Calculated properties

cubic beryllium selenide (BeSe) [F$\bar{4}$3m, #216], shear displacement of 1/2[110] across the (001) slip plane, interplanar spacing 1.29 Å at the slip plane by DFT-r2SCAN (remark: not checked against measurements) → γ$_{us}$ (normal and lateral relaxation) 2700 mJ/m², position of the unstable stacking fault as a fraction of the slip vector (normal and lateral relaxation) 0.5
tetragonal molybdenum disilicide (MoSi$_{2}$) [I4/mmm, #139], shear displacement by [100] across the (011) plane, interplanar spacing at the slip plane 0.97 Å, 2% biaxial tensile strain in the slip plane by DFT-r2SCAN (remark: not checked against measurements) → unstable stacking-fault energy, relaxed only along the normal 1815 mJ/m², position of the unstable stacking fault as a fraction of the slip vector (normal relaxation only) 0.5, peak restoring shear stress from the GSFE curve, normal-only relaxation 18.98 GPa
hexagonal indium(III) nitride (InN) [P6$_{3}$mc, #186], shear displacement of 1/3[1$\bar{1}$00] across the (0001) slip plane, cut through the narrowly spaced double layer, i.e. the glide set by HSE06 on r2SCAN geometries (remark: not checked against measurements; the cell has little or no gap) → unstable stacking-fault energy, relaxed only along the normal 1462 mJ/m², generalized stacking fault energy (GSFE) at the end of the slip path, relaxed only normal to the fault plane 103 mJ/m²
hexagonal AuSn [P6$_{3}$/mmc, #194], shear displacement of 1/3[2$\bar{1}$$\bar{1}$0] across the (01$\bar{1}$1) slip plane, interplanar spacing 1.30 Å at the slip plane by RPBE on r2SCAN geometries (remark: not checked against measurements) → γ$_{us}$ (normal and lateral relaxation) 265 mJ/m²
hexagonal beryllia (BeO) [P6$_{3}$mc, #186], shear displacement of 1/3[1$\bar{1}$00] across the (0001) slip plane, glide-set plane, 2% in-plane biaxial compression by HSE06 on r2SCAN geometries (remark: not checked against measurements) → unstable stacking-fault energy, relaxed only along the normal 2000 mJ/m², generalized stacking fault energy (GSFE) at the end of the slip path, relaxed only normal to the fault plane 64.0 mJ/m²
AlN [F-43m], slip by 1/2[110] on (001), between atomic planes 1.09 Å apart by PBEsol on r2SCAN geometries (remark: not checked against measurements) → unstable stacking-fault energy, relaxed only along the normal 4940 mJ/m²
cubic gallium(III) arsenide (GaAs) [F$\bar{4}$3m, #216], shear displacement of 1/2[1$\bar{1}$0] across the (111) slip plane, shuffle set, normal strain of +3% (positive = tensile), energies as enthalpies at that constant normal stress by HSE06 on r2SCAN geometries (remark: not checked against measurements; the cell has little or no gap) → unstable stacking-fault energy, relaxed only along the normal 1313 mJ/m²
hexagonal cadmium(II) sulfide (CdS) [P6$_{3}$mc, #186], shear displacement of 1/3[1$\bar{1}$00] across the (0001) slip plane, glide-set plane, 2% in-plane biaxial compression by DFT-r2SCAN (remark: not checked against measurements) → unstable stacking-fault energy, relaxed only along the normal 663 mJ/m², position of the unstable stacking fault as a fraction of the slip vector (normal relaxation only) 0.5, peak restoring shear stress from the GSFE curve, normal-only relaxation 9.33 GPa, generalized stacking fault energy (GSFE) at the end of the slip path, relaxed only normal to the fault plane 11.8 mJ/m²
cubic indium(III) arsenide (InAs) [F$\bar{4}$3m, #216], shear displacement of 1/2[1$\bar{1}$0] across the (111) slip plane, shuffle set, p = 2×10²⁰ cm⁻³ by DFT-r2SCAN (remark: not checked against measurements) → γ$_{us}$ (normal and lateral relaxation) 775 mJ/m², position of the unstable stacking fault as a fraction of the slip vector (normal and lateral relaxation) 0.5
ZnSe [F-43m], slip by 1/6[11-2] on (111), in the glide set, under 3% tensile strain along the plane's normal, counting the work against that constant stress by LDA on r2SCAN geometries (remark: not checked against measurements) → unstable stacking-fault energy, relaxed only along the normal 726 mJ/m², generalized stacking fault energy (GSFE) at the end of the slip path, relaxed only normal to the fault plane 16.1 mJ/m²
cubic rhodium aluminide (RhAl) [Pm$\bar{3}$m, #221], shear displacement of 1/2[1$\bar{1}$1] across the (110) slip plane, stretched by 3% perpendicular to the plane, with the work term for that constant stress included by RPBE on r2SCAN geometries (remark: not checked against measurements; the energy rises all the way to the end) → unstable stacking-fault energy, relaxed only along the normal 774 mJ/m²
hexagonal silicon (Si) [P6$_{3}$/mmc, #194], shear displacement of 1/3[$\bar{1}$2$\bar{1}$0] across the (10$\bar{1}$0) slip plane, narrowly spaced planes, interplanar spacing 1.11 Å by LDA on r2SCAN geometries (remark: not checked against measurements) → unstable stacking-fault energy, relaxed only along the normal 2205 mJ/m²
GaP [F-43m], slip by 1/2[1-10] on (111), in the shuffle set, under 3% tensile strain along the plane's normal, counting the work against that constant stress by PBEsol on r2SCAN geometries (remark: not checked against measurements) → γ$_{us}$ (normal and lateral relaxation) 1283 mJ/m²
cubic aluminum (Al) [Fm$\bar{3}$m, #225], shear displacement of 1/2[110] across the (001) slip plane by RPBE on r2SCAN geometries (remark: not checked against measurements) → unstable stacking-fault energy, relaxed only along the normal 341 mJ/m²
cubic hafnium mononitride (HfN) [Fm$\bar{3}$m, #225], shear displacement of 1/2[110] across the (001) slip plane by PBEsol on r2SCAN geometries (remark: not checked against measurements) → γ$_{us}$ (normal and lateral relaxation) 2573 mJ/m²
cubic boron arsenide (BAs) [F$\bar{4}$3m, #216], shear displacement of 1/2[1$\bar{1}$0] across the (111) slip plane, shuffle plane, n-type with a carrier density of 10×10²⁰ cm⁻³ by LDA on r2SCAN geometries (remark: not checked against measurements) → γ$_{us}$ (normal and lateral relaxation) 2400 mJ/m²
cubic aluminum arsenide (AlAs) [F$\bar{4}$3m, #216], shear displacement of 1/6[11$\bar{2}$] across the (111) slip plane, glide set, ε$_{xx}$ = ε$_{yy}$ = +2% with z along the slip-plane normal by PBEsol on r2SCAN geometries (remark: not checked against measurements) → unstable stacking-fault energy, relaxed only along the normal 1200 mJ/m², generalized stacking fault energy (GSFE) at the end of the slip path, relaxed only normal to the fault plane 27.3 mJ/m²
cubic carbon (C) [Fd$\bar{3}$m, #227], shear displacement of 1/6[11$\bar{2}$] across the (111) slip plane, glide-set slip next to an existing ISF, twinning path by HSE06 on r2SCAN geometries (remark: not checked against measurements) → γ$_{us}$ (normal relaxation only, referenced to perfect crystal) 6432 mJ/m², generalized stacking fault energy (GSFE) at the end of the slip path, referenced to the perfect crystal, relaxed only normal to the fault plane 274 mJ/m²
orthorhombic platinum monogermanide (PtGe) [Pnma, #62], shear displacement by [010] across the (101) plane, interplanar spacing at the slip plane 1.60 Å, lattice parameters b < a < c by DFT-r2SCAN (remark: not checked against measurements) → γ$_{us}$ (normal and lateral relaxation) 499 mJ/m², position of the unstable stacking fault as a fraction of the slip vector (normal and lateral relaxation) 0.29
cubic gallium antimonide (GaSb) [F$\bar{4}$3m, #216], shear displacement of 1/6[11$\bar{2}$] across the (111) slip plane, glide-set plane, n-type with a carrier density of 2×10²⁰ cm^-3 by PBEsol on r2SCAN geometries (remark: not checked against measurements) → unstable stacking-fault energy, relaxed only along the normal 1074 mJ/m², generalized stacking fault energy (GSFE) at the end of the slip path, relaxed only normal to the fault plane 48.3 mJ/m²
orthorhombic platinum silicide (PtSi) [Pnma, #62], shear displacement by [001] across the (010) plane, interplanar spacing at the slip plane 1.80 Å, lattice parameters b < a < c by LDA on r2SCAN geometries (remark: not checked against measurements) → unstable stacking-fault energy, relaxed only along the normal 1669 mJ/m²
cubic tungsten (W) [Im$\bar{3}$m, #229], shear displacement of 1/2[1$\bar{1}$1] across the (110) slip plane by DFT-r2SCAN (remark: not checked against measurements) → unstable stacking-fault energy, relaxed only along the normal 1942 mJ/m², position of the unstable stacking fault as a fraction of the slip vector (normal relaxation only) 0.5, peak restoring shear stress from the GSFE curve, normal-only relaxation 23.13 GPa
hexagonal rhenium (Re) [P6$_{3}$/mmc, #194], shear displacement of 1/3[$\bar{1}$2$\bar{1}$0] across the (10$\bar{1}$0) slip plane by DFT-r2SCAN (remark: not checked against measurements) → unstable stacking-fault energy, relaxed only along the normal 950 mJ/m², position of the unstable stacking fault as a fraction of the slip vector (normal relaxation only) 0.5, peak restoring shear stress from the GSFE curve, normal-only relaxation 17.15 GPa
tetragonal tungsten disilicide (WSi$_{2}$) [I4/mmm, #139], shear displacement of 1/2[1$\bar{1}$1] across the (110) slip plane, cut at d = 2.34 Å, normal strain ε$_{⊥}$ = +3% (tension positive), with the work term of the constant normal stress included by PBEsol on r2SCAN geometries (remark: not checked against measurements) → γ$_{us}$ (normal and lateral relaxation) 1770 mJ/m²